First-principles data

C interstitial at SiO2/4H-SiC interfaces on the two polar faces, 4.2 Å into the 4H-SiC from interface 1, the Si face, (0001), of 4H-SiC against SiO2, bonded to 1 C + 2 Si at charge +2, bonded to 1 C + 3 Si at charge -2 | TASK (remark: one site in one model; a lower state of another sort isn't counted; its depth differs with its charge; the same calculation in HSE06 missed its lab check) | E_t − E_v (0/-1), 4H-SiC 2.16 eV